CaCuO2 (calcium copper oxide) (P4/mmm, no. 123), Cu-site In, 1 in 8 / DFT-r2SCAN / substitution energy E_sub: -0.4 eV
wurtzite GaAs (P63mc), (10-10) surface, 3.5 Å film / DFT-PBE / E_vac − E_CBM: 3.6 eV; vs experimental value: GaAs (F-43m): electron affinity = 4.07 eV (p-type)
rock-salt ScSe (Fm-3m), (001) surface, 13.5 Å film / DFT-PBE / work function φ: 3.1 eV
LiHS (Pmc2_1, no. 26), S-site Sb (site 1 of 2), 1 in 8 / HSE06@PBE / calculated largest Eg near the Fermi energy: 1.957 eV / calculated occupied-unoccupied gap: 1.082 eV / total magnetization of the cell: 1 Bohr magnetons / maximum site-projected spin moment: 0.287 Bohr magnetons
In2GaAl3Te6 (indium gallium aluminum telluride), atomically thin sheet / DFT-PBE (remark: doubtful) / E_vac − E_CBM: 3.4 eV
A15 V3Si (Pm-3n, no. 223), Si-site As, 25% As / DFT-PBE / lattice constant a: 4.711 Å / average distance from the dopant site to its 12 nearest neighbors: 2.662 Å / volumetric strain based on volume per atom: 0.564 %
A15 AuZr3 / RPBE (remark: doubtful: it includes the strain energy of another functional's geometry) / ΔHf: -0.3 eV per atom
Mo4GaS8 (F-43m), (001) surface, 14.5 Å film / DFT (LDA) / density of states N(E) averaged over approximately EF ± 0.2 eV: 0.542 states/eV per atom / maximum site-projected spin moment: 0.001 Bohr magnetons